First-principles data

Task: estimate the r2SCAN result for Ga solute atom at the [001] symmetric tilt Σ5 (310) grain boundary in face-centred cubic Ag (segregation site: most compressed Ag, boundary area per solute atom = 1.07 nm²) (remark: this method missed its lab check).
Answer: solute binding energy relative to a substitutional site in bulk Ag, negative if bound 0.03 eV

Task: estimate the harmonic transition-state theory on r2SCAN+rVV10//rev-vdW-DF2 result for the reaction CCHCHCCC* → CCHCHCC* + C* on Ru(10-11) (remark: the same calculation in rev-vdW-DF2 missed its lab check on barriers).
Answer: log10 of the forward rate constant in s⁻¹ at 200 °C 1.0, log10 of the forward rate constant in s⁻¹ at 300 °C 3.1, log10 of the forward rate constant in s⁻¹ at 400 °C 4.6 and log10 of the reverse rate constant in s⁻¹ at 300 °C, per site at unit coverages -0.4

Task: estimate the transition-state theory on HSE06-D3(BJ)//r2SCAN+rVV10 result for the reaction O-H* + Ru(tmm)(CO)3 → O-Ru(CO)3(tmm·H)* (Ru(tmm)(CO)3 = tricarbonyl(trimethylenemethane)ruthenium) at a full inhibitor layer of bis(dimethylamino)dimethylsilane (bound by SiMe2(NMe2)2 + H* → SiC4H12N* + C2H7N; 1.7 per nm²), less one molecule per cell, on amorphous HfO2 film surface with an areal OH density of 6.7/nm² (cell footprint 1.19 nm², gas pressure set to 10 Pa) (remark: not checked against measurements; one patch of a glass that a learned potential made; with estimated vibrations).
Answer: Arrhenius activation energy E_a with the adsorbed state as initial state, T = 250 °C 1.68 eV, common logarithm of the forward reaction rate coefficient (per second, from the adsorbed state) at 250 °C -4.5, log10(k_−1/s⁻¹) for the reverse step at 250 °C 3.1 and log10 of the forward turnover frequency in s⁻¹ at 250 °C, neglecting the reverse reaction -7.4

Q: What does PBE0-D3(BJ) give for the gas-phase reaction WH6 + H2O → WH5(OH) + H2 (remark: not checked against measurements; the reactants first form a complex; the barrier from the reactants' complex may be much higher)?
A: The one-step barrier height in enthalpy at 298 K with respect to the free reactants is -31.7 kJ mol⁻¹ and the Eyring activation entropy of one step at 298 K and 1 bar, with separated reactants as reference is -134 J/(mol K).

Task: estimate the HSE06 on r2SCAN geometries result for an O atom (bonded to 1 Ga and 3 Zn; 3.30 Å from the defect) at an O vacancy (charge +2; the missing O was bonded to 4 Zn; nearest metals Zn at 2.2 Å, Zn at 2.6 Å, Zn at 3.0 Å, Ga at 3.1 Å and Zn at 3.2 Å) in amorphous gallium zinc oxide with an atomic Ga:Zn ratio of 1:2 (remark: such values missed their lab check; a learned potential made the glass).
Answer: oxygen-17 quadrupolar coupling C_Q -2.19 MHz

Task: estimate the RPBE//r2SCAN+rVV10 result for the reaction Pb (adatom) + Si (top layer) → Pb (top layer) + Si (adatom) (incorporation of an adatom) on bare silicon (001) wafer surface, 2×1 reconstructed (surface supercell of 2.36 nm²) (remark: not checked against measurements).
Answer: reaction energy for incorporation (negative = exothermic) 0.35 eV

Task: estimate the HSE06 result for a complex of antisite silicon on the nitrogen sublattice and a nitrogen monovacancy in beta-trisilicon tetranitride (charge -3, spin 1/2, on the N site with 3 Si at a mean 1.74 Å and the N site with 3 Si at a mean 1.74 Å, about C1 symmetry, nucleus: Si with 3 N at 1.74 to 1.79 Å and 1 Si at 2.20 Å, 4.74 Å from the atom with the most spin) (remark: the isotropic part lacks core polarization).
Answer: isotropic HFCC of ²⁹Si -110 MHz and silicon-29 dipolar hyperfine coupling constant (A∥ − A_iso)/2 -4.46 MHz

Task: estimate the transition-state theory on r2SCAN-D4//PBE0-D3(BJ) result for the gas-phase reaction SiMe(NMe2)3 + HF → SiMeF(NMe2)2 + HNMe2 (remark: not checked against measurements; the barrier from the reactants' complex may be much higher).
Answer: log10 of the pseudo-first-order rate coefficient (s⁻¹) at 200 °C under 100 Pa of the co-reactant 0.5, log10 of the pseudo-first-order rate coefficient (s⁻¹) at 300 °C under 100 Pa of the co-reactant 0.7 and log10 of the pseudo-first-order rate coefficient (s⁻¹) at 400 °C under 100 Pa of the co-reactant 0.9

Q: What does r2SCAN+rVV10 on rev-vdW-DF2 geometries give for an ordered monolayer of the carboxylic acid C13H26O2 (R-COOH → RCOO* + ½ H2, R = dodecyl) on bare Cu(111) (4.55 molecules per nm², 1 per cell) (remark: not checked against measurements)?
A: The SAM formation energy per molecule vs the unfunctionalized surface and gas-phase precursor (negative if exothermic) is -1.76 eV and the work function of the surface without the monolayer is 4.94 eV.

Q: What does r2SCAN give for the 11 O atoms (those within 4 Å of the defect) at interstitial H (charge -1; as H on metal; nearest metals Zn at 1.7 Å, Zn at 1.7 Å, Zn at 2.5 Å, Zn at 2.7 Å and Zn at 2.8 Å) in amorphous In-Zn oxide (In:Zn = 1:3) (remark: not checked against measurements; a learned potential made the glass; usually not the lowest form at this charge; without the cell's charged background, about 0.2 eV higher per unit of positive charge)?
A: The average initial-state O 1s core-level binding energy shift relative to the same atoms in the defect-free structure is -0.20 eV.

Q: What does r2SCAN give for N_i in bcc Mo at the asymmetric Σ75 GB (3 -4 0)/(2 -11 10), 52.2° (site no. 3 of 147 in order of increasing energy from a machine-learning potential, 0.67 solutes per nm²)?
A: The minimum N-Mo internuclear distance is 2.09 Å, the Bader charge q_B of the N impurity is -1.44 e and the Voronoi atomic volume at the nitrogen solute is 11.8 Å3.

Task: estimate the rev-vdW-DF2//r2SCAN+rVV10 result for the reaction LaBr* + 2 F* → La vacancy + LaF2Br(g) at a top La atom (originally bonded to 9 F) on (0001) LaF3 surface (cell area 1.33 nm²) (remark: not checked against measurements).
Answer: energy to desorb the etch product 5.48 eV

Q: What does LAK on r2SCAN geometries give for an H atom (neighbours Ga at 1.73 Å (which has 3 O), Zn at 1.73 Å (3 O), Zn at 1.96 Å (3 O); nearest O at 2.75 and 2.84 Å) at an O vacancy holding two H (charge 0; as two H on metals; the missing O was bonded to 1 Ga and 2 Zn; nearest metals Zn at 1.8 Å, Zn at 1.9 Å, Ga at 2.4 Å, Zn at 3.3 Å and Ga at 3.3 Å) in amorphous In-Ga-Zn oxide (In:Ga:Zn = 1:1:4) (remark: such values missed their lab check, which had only other elements; a learned potential made the glass)?
A: The ²H NMR quadrupolar coupling parameter C_Q is -0.045 MHz and the EFG tensor asymmetry is 0.59.

Q: What does r2SCAN give for a Ga atom (bonded to 4 O; 3.94 Å from the defect) at interstitial H (charge +1; as a hydroxyl; nearest metals Zn at 2.3 Å, In at 2.4 Å, In at 2.5 Å, Zn at 2.6 Å and In at 3.0 Å) in amorphous indium gallium zinc oxide with an atomic ratio of In:Ga:Zn = 5:1:6 (remark: not checked against measurements; a learned potential made the glass; without the cell's charged background, about 0.2 eV higher per unit of positive charge; with the core hole its sign may differ)?
A: The initial-state Ga 1s core-level binding energy shift relative to the Ga average in the defect-free film is -0.05 eV and the ΔE_B(Ga 1s, initial state) with respect to the same site in the defect-free cell is 0.11 eV.

Q: What does HSE06 give for O vacancy with added N near the amorphous Al2O3/amorphous InGaZnO4 interface (2.0 Å into the a-Al2O3 from interface 2) (remark: one site in one model; a lower structure may be missing; its depth differs with its charge; not checked against measurements)?
A: The nitrogen binding energy (positive when bound, relative to the free atom) for a charge-conserving reaction at q = +2 is 1.08 eV, the N binding energy with E_F at the valence band edge of a-InGaZnO4 (free-atom reference, positive = bound) is 1.60 eV and the binding energy E_b referenced to an isolated N atom, positive for a bound state, for the Fermi level at the middle of the amorphous InGaZnO4 band gap is 1.08 eV.

Q: What does harmonic transition-state theory on optB88-vdW//rev-vdW-DF2 give for the reaction Ti(N(CH3)2)2Cl* → Ti(N(CH3)2)Cl* + N(CH3)2* on Si-terminated C49-TiSi2(021) (axes a < c < b) (remark: the same calculation in rev-vdW-DF2 missed its lab check on barriers)?
A: The log10 of the forward rate constant in s⁻¹ at 200 °C is 12.0, the log10 of the forward rate constant in s⁻¹ at 300 °C is 12.2, the log10 of the forward rate constant in s⁻¹ at 400 °C is 12.3 and the log10 of the reverse rate constant in s⁻¹ at 300 °C, per site at unit coverages is 7.9.

Q: What does HSE06-D3(BJ)//r2SCAN+rVV10 give for the etch step (*Si)SiH3 + *Si-H → *Si-*Si + SiH4(g), where the two that stay were already bonded before the step (SiH4 leaving, with a neighbour's H; once the site has reacted with 2 H2) on H-terminated Si(100)-(2×1), one H per dimer atom (cell area 1.18 nm²) (remark: r2SCAN+rVV10 missed its lab check on barriers; a lower path may exist)?
A: The barrier height is 2.01 eV and the reverse activation energy from the adsorbed products is 0.31 eV.

Task: estimate the PBE0-D3(BJ)//ωB97X-D3(BJ) result for the reaction SiHClBr2(g) + e⁻ → SiClBr2(g) + H⁻(g) (remark: not checked against measurements).
Answer: 0 K thermochemical threshold energy 2.99 eV

Task: estimate the PBEsol ΔSCF on r2SCAN+rVV10 geometries result for an F atom (bonded to Si of the surface) of reacted BF3 (split into BF2 (on Co) and F (on Si)) on clean Si-Co-Si trilayer-terminated CoSi2(111) (adsorbate coverage of 0.91 per nm²) (remark: not checked against measurements; other products may be lower).
Answer: F 1s binding energy plus the adsorbate-free surface's work function minus the 1s binding energy of F bonded to B in gaseous BF3 -5.00 eV

Task: estimate the LDA result for polar orthorhombic (Pca21) Hf0.5Zr0.5O2 with Bi on 18.8% of the cation sites and compensating vacancies on 4.69% of the O sites (zero external stress, one Hf13Zr13Bi6O61 SQS supercell, one domain, index 1 for the long axis and 3 for the polar axis, pointing along P relative to fluorite) (remark: not checked against measurements; the polar phase is strongly distorted).
Answer: film piezoelectric modulus d33,f under substrate clamping, along c -1.18 pm/V

Q: What does PBE0-D3(BJ) give for gaseous AsH2(NH2)?
A: The r_min(As–H), centre to ligand is 1.520 Å, the d_max(As-H), center to ligand is 1.533 Å, the d(As-N), centre to ligand is 1.856 Å, the q_IAO of the central As is 0.37 e and the QTAIM charge on the central As is 1.06 e.

Task: estimate the RPBE result for In_6 cluster on the clean TiN(100) surface (before reaction with the surface) (remark: the same calculation in r2SCAN+rVV10 missed its lab check; a larger cell may hold a lower, longer shape).
Answer: energy of the heaped or upright form less the flat-lying form 0.05 eV

Task: estimate the LAK on r2SCAN geometries result for an In atom (with a share of the trapped electrons; neighbours O at 2.09, 2.11, 2.23 and 2.39 Å; nearest metal In at 2.87 Å; 3.2 Å from the defect) at interstitial H (charge -1; as a hydroxyl; nearest metals Ga at 2.3 Å, Zn at 2.6 Å, In at 2.8 Å, In at 2.8 Å and Zn at 2.9 Å) in reduced-density amorphous InGaZnO4 (ρ = 5.53 g cm⁻³) (remark: such values missed their lab check, which had only other elements; a learned potential made the glass; it may ionize in a larger cell; metals trap two of the electrons, and in HSE06 such forms are almost never as stable as charge +1; includes a lasting rearrangement of the glass).
Answer: ¹¹⁵In nuclear quadrupole coupling constant (C_Q) 333 MHz and EFG tensor asymmetry 0.75

Task: estimate the rev-vdW-DF2 result for the reaction NH2N* → NH2* + N* on Rh(211) (remark: this method missed its lab check).
Answer: reaction barrier measured from the adsorbed reactant 0.39 eV

Q: What does r2SCAN give for wolfram (Im-3m, #229) (pure shear stress on the (123) plane in the [11-1] direction)?
A: The strain normal to the shear plane at 1.4% shear strain is 0.1 %, the strain normal to the shear plane at 3.5% shear strain is 0.2 %, the strain normal to the shear plane at 7% shear strain is 0.7 %, the strain normal to the shear plane at 10.5% shear strain is 1.4 %, the strain normal to the shear plane at 14% shear strain is 2.3 % and the strain normal to the shear plane at 17.5% shear strain is 3.1 %.

Q: What does r2SCAN give for Zr2Al (I4/mcm, #140) (cell and coordinates from the r²SCAN meta-GGA)?
A: The product of bulk resistivity and electron mean free path for current along a, with constant mean free path is 15.4 ×10⁻¹⁶ Ω m², the c-axis ρ₀λ figure of merit in the constant-mean-free-path approximation is 9.67 ×10⁻¹⁶ Ω m² and the ρλ product (constant mean free path, from the direction-averaged conductivity) is 12.8 ×10⁻¹⁶ Ω m².

Q: What does ωB97M-V/SMD//B3LYP-D4 give for the aqueous cleavage of the In-As bond of In(OH)2(H2O)-AsH2 (a cluster model of InAs) by acetic acid (3 further explicit waters, etchant at 1 mol/L, an alternative to the lowest path found, a path on which the metal first binds the new group) (remark: this method missed its lab check; the vibrations don't confirm a saddle; the metal has fewer neighbors than in many solids, so may react far more easily than its film; the metal may hold too few waters; ωB97M-V's barriers on metals are below measured ones)?
A: The Gibbs free energy of activation ΔG‡ at 25 °C for the greatest climb from the reactants or any previously reached minimum is 105.9 kJ mol⁻¹.

Task: estimate the HSE06 + Boltzmann transport with a constant mean free path result for orthorhombic TNSe (relaxed using the r2SCAN functional, a the shortest axis and c the longest) (remark: not checked against measurements; without dispersion, so weakly bound layers or chains may lie too far apart; its Fermi surface is small, so slight doping could change this greatly).
Answer: transverse orbital magnetoresistance ratio averaged over three axes for field times mean free path of 100 T nm 7.4 %, transverse orbital magnetoresistance ratio averaged over three axes for field times mean free path of 1000 T nm 110 %, orbital Δρ_∥/ρ_0 averaged over three axes at Bℓ = 100 T·nm 2.9 % and orbital Δρ_∥/ρ_0 averaged over three axes at Bℓ = 1000 T·nm 16 %

Q: What does HSE06 on r2SCAN geometries give for an O atom (bonded to 2 In and 1 Ga; 3.91 Å from the defect) at interstitial H (charge +1; as a hydroxyl; nearest metals Ga at 2.3 Å, Ga at 2.5 Å, Ga at 2.6 Å, In at 2.7 Å and In at 3.5 Å) in amorphous indium gallium zinc oxide with an atomic ratio of In:Ga:Zn = 2:2:1 (remark: such values missed their lab check; a learned potential made the glass; includes a lasting rearrangement of the glass)?
A: The oxygen-17 quadrupolar coupling C_Q is 5.65 MHz.

Q: What does B3LYP-D4/C-PCM give for the second reaction intermediate for Si–N bond cleavage by NH3 in the silicon nitride cluster model Si(NHSiH3)2F-NHSiH3 in aqueous solution (3 further explicit waters, etchant at 1 mol/L, associative path; at this point: adduct)?
A: The Si(central)–N(leaving) bond length is 2.025 Å, the new Si–O bond length is 1.673 Å and the angle of the new bond relative to the bond to the leaving group is 85 °.

Q: What does LC-ωPBE give for Si dangling bond with two Si and one O back bonds near the Si(001)/SiO2 interface (1.2 Å into the Si from interface 1, total charge 0, reaction: Si• + H2S → Si-SH + H) (remark: one path at one site in one model; the bonds that change differ from those named; the released atom ends up bonded, not free; not checked against measurements)?
A: The backward barrier is 1.44 eV.

Task: estimate the CCSD(T)//ωB97X-D3(BJ) result for the gas-phase dissociative ionization e⁻ + SiI(OMe)2 → SiI(OMe)⁺ + OCH3 + 2 e⁻ (remark: not checked against measurements).
Answer: 0 K thermochemical threshold energy 11.65 eV